Simulation summary

[GGA-PBEsol] V6PdPt (Pm-3): mean atomic volume = 13.4 Å³ per atom
[GGA-PBEsol] ordered Y3Au2Al0.5Ga0.5 (Pmmm): mean atomic volume = 22.4 Å³ per atom
[r2SCAN meta-GGA] ordered Ge0.8Si0.2C (Cm): mean atomic volume = 11.8 Å³ per atom
[SG4] In2Al4P3Sb3 (P3m1), biaxially strained by -2% in the (0001) plane: mean atomic volume = 25.3 Å³ per atom